Calculated properties

compound & space group & theory & remark & bulk/shear modulus ratio & longitudinal sound velocity [km s⁻¹] & sound velocity v_T (shear mode) [km s⁻¹] & average sound speed v_avg [km s⁻¹] & T_Debye [K] & κ_L,min [W/m-K] \\
\hline
rhombohedral YTa₂Fe₉ & R3̄m, no. 166 & r²SCAN & metallic, and in good metals electrons carry most of the heat & 1.73 & 5.53 & 3.16 & 3.51 & 436 & 1.1 \\